According to PET-OMat-S (machine-learned potential), B6N3AsP2 [P31m] has a Hill shear modulus of 146.5 GPa, a polycrystalline Young's modulus (Hill) of 353.2 GPa, an ω_max(Γ) of the simulation cell of 949.0 cm⁻¹, an excess enthalpy over a mechanical mixture of P3m1 B₂NP and P3m1 B₂NAs of 0.037 meV/atom, a νH of 0.206 and a Vickers hardness (empirical model) of 22.12 GPa.
According to PBEsol, Ge₂SiN₄ [#11] has a lattice parameter along the a axis of 7.913 Å, a b-axis lattice constant of 3.035 Å and a unit-cell parameter c of 7.944 Å.
At the PBE level, a neutral sulfur antisite on the bismuth site in NaBiS₂ [#166] (cell size N_atoms = 28) shows a total spin magnetic moment of the cell of 0.999 μB and a maximum spin magnetic moment on a single atom of 0.266 μB.
At the PBEsol level, a tin-for-antimony substitution in LaPtSb [#216] (1-in-8 replacement) shows a lattice parameter along the a axis of 6.772 Å, a ⟨dNN⟩ (dopant site, 4-fold coordination) of 2.909 Å and an atomic volume change ΔΩ/Ω0 of 0.338 %.